Crystal  Symmetry  Functional  Lowest optical-branch frequency at the BZ center (negative for an imaginary mode) [cm⁻¹]
GaSc₃N₄  P6̄m2, No. 187  GGA-PBEsol  142.2
ZnRh₂Nb  I4/mmm, No. 139  PET-OMat-S (machine-learned potential)  142.1
Ni₆RhCr  Fmmm, No. 69  MACE-MPA-0 (machine-learned potential)  109.3
Sn₂Rh  Fm3̄m, No. 225  DFT-LDA  150.7
Rb2Li2SeTe  P4mm  SevenNet-0 (machine-learned potential)  53.02
Au₄PdY  R3m, No. 160  SevenNet-0 (machine-learned potential)  -38.02
Al₅InNAs₅  Pmm2, No. 25  GGA-PBEsol  51.47
CuMnCeGe₂  I4̄m2, No. 119  MACE-MPA-0 (machine-learned potential)  89.29
Ni4Ag3  I4/mmm  r²SCAN  60.43
Zn₃BN₃  P4/mmm, No. 123  GGA-PBEsol  82.45
Bi2S2Se  R-3m  r2SCAN+D3(BJ)  42.40
WHf₃Si₂C₆  P3m1, No. 156  MACE-MPA-0 (machine-learned potential)  24.18